DFT results

Calculations on an ordered monolayer of the thiol C18H38S (R-SH → RS* + H*, R = octadecyl, H* on a surface anion) on bare RuO2(110) with optB88-vdW on rev-vdW-DF2 geometries (remark: not checked against measurements; r2SCAN+rVV10's magnetism here may be an artefact; a small difference, which magnifies errors; at one density or more, without spin, though the layer may be magnetic) yield a reaction energy ΔE_r per molecule inserted into the monolayer (from 2.55 to 3.40 molecules/nm², negative if downhill) of -3.3 eV and a reaction energy ΔE_r per molecule inserted into the monolayer (from 3.40 to 5.10 molecules/nm², negative if downhill) of -3.3 eV.
Calculations on an ordered monolayer of the carboxylic acid C12H25NO2 (R-COOH → RCOO* + H*, R = 11-aminoundecyl, H* on a surface anion) on bare monoclinic ZrO2(-111) with BEEF-vdW on rev-vdW-DF2 geometries (remark: not checked against measurements; a small difference, which magnifies errors) yield a reaction energy ΔE_r per molecule inserted into the monolayer (from 2.25 to 4.51 molecules/nm², negative if downhill) of -1.8 eV.